Calculated properties

a-Ge23Sb25Te42Se10 | r²SCAN with HSE06's shift (remark: a learned potential made the glass) | refractive index at 1550 nm: 4.927
a-Si10Se76S14 | r²SCAN with HSE06's shift (remark: a learned potential made the glass) | refractive index at 1550 nm: 2.375
a-Ge46Te13Se19S22 | r²SCAN with HSE06's shift (remark: a learned potential made the glass) | refractive index at 1550 nm: 3.499
a-Si42As22S36 | r²SCAN with HSE06's shift (remark: a learned potential made the glass) | refractive index at 1550 nm: 2.559
amorphous Ge23In17Se60 | r²SCAN with HSE06's shift (remark: a learned potential made the glass) | refractive index at 1550 nm: 2.836
a-Ge37Sb5Te28Se30 | r²SCAN with HSE06's shift (remark: a learned potential made the glass) | refractive index at 1550 nm: 3.661
a-Ge13Sb40Se47 | r²SCAN with HSE06's shift (remark: a learned potential made the glass) | refractive index at 1550 nm: 4.096
amorphous As11Ge11Se78 | r²SCAN with HSE06's shift (remark: a learned potential made the glass) | refractive index at 1550 nm: 2.551
a-Ge14Sb23Se63 | r²SCAN with HSE06's shift (remark: a learned potential made the glass) | refractive index at 1550 nm: 2.836
amorphous Si41Ge17Te42 | r²SCAN with HSE06's shift (remark: a learned potential made the glass) | refractive index at 1550 nm: 3.745
a-Si37Te63 | r²SCAN with HSE06's shift (remark: a learned potential made the glass) | refractive index at 1550 nm: 3.007
a-As39Se61 | r²SCAN with HSE06's shift (remark: a learned potential made the glass) | refractive index at 1550 nm: 2.895
a-Ge17Si29Te54 | r²SCAN with HSE06's shift (remark: a learned potential made the glass) | refractive index at 1550 nm: 3.438
a-Ge20Si49Te31 | r²SCAN with HSE06's shift (remark: a learned potential made the glass) | refractive index at 1550 nm: 4.012
a-Ge6Sb46Se48 | r²SCAN with HSE06's shift (remark: a learned potential made the glass) | refractive index at 1550 nm: 3.765
a-Ge16As15Sb18Te51 | r²SCAN with HSE06's shift (remark: a learned potential made the glass) | refractive index at 1550 nm: 4.748
a-Ge17Te75Se8 | r²SCAN with HSE06's shift (remark: a learned potential made the glass) | refractive index at 1550 nm: 4.293
a-Si10As32Te58 | r²SCAN with HSE06's shift (remark: a learned potential made the glass) | refractive index at 1550 nm: 3.873
a-In12Te71Se6S11 | r²SCAN with HSE06's shift (remark: a learned potential made the glass) | refractive index at 1550 nm: 4.430
a-Ge44Sb21Se12S23 | r²SCAN with HSE06's shift (remark: a learned potential made the glass) | refractive index at 1550 nm: 4.197
a-Ge16As44P7Se33 | r²SCAN with HSE06's shift (remark: a learned potential made the glass) | refractive index at 1550 nm: 3.278
amorphous Ge30Se55S15 | r²SCAN with HSE06's shift (remark: a learned potential made the glass) | refractive index at 1550 nm: 2.331
a-As20Sb40Te40 | r²SCAN with HSE06's shift (remark: a learned potential made the glass) | refractive index at 1550 nm: 5.434
amorphous In19Se54Te27 | r²SCAN with HSE06's shift (remark: a learned potential made the glass) | refractive index at 1550 nm: 3.678
a-Ge24As18Te58 | r²SCAN with HSE06's shift (remark: a learned potential made the glass) | refractive index at 1550 nm: 4.203
a-Ge27Si5Te21Se47 | r²SCAN with HSE06's shift (remark: a learned potential made the glass) | refractive index at 1550 nm: 2.770
a-In7Ge25Se68 | r²SCAN with HSE06's shift (remark: a learned potential made the glass) | refractive index at 1550 nm: 2.545
amorphous As15Sb10Te42Se33 | r²SCAN with HSE06's shift (remark: a learned potential made the glass) | refractive index at 1550 nm: 3.994
a-Ge39Te39S22 | r²SCAN with HSE06's shift (remark: a learned potential made the glass) | refractive index at 1550 nm: 3.890
a-Ge15Te37Se38S10 | r²SCAN with HSE06's shift (remark: a learned potential made the glass) | refractive index at 1550 nm: 3.302
a-Ge32Sb27Se41 | r²SCAN with HSE06's shift (remark: a learned potential made the glass) | refractive index at 1550 nm: 4.196
a-Ge24Sb35Se41 | r²SCAN with HSE06's shift (remark: a learned potential made the glass) | refractive index at 1550 nm: 4.226